First-principles data

- 2H-silicon carbide, H_i (q = 0), 48-atom simulation cell, C-rich chemical potentials: PBEsol+D3 (remark: doubtful: it includes the strain energy of another functional's geometry) defect formation energy 2.6 eV
- NbVW2 (space group P2/m), Re_W (next to 4 V and 4 W), 25% Re doping: GGA-PBEsol N(E) within ~0.4 eV of EF 0.637 states/eV per atom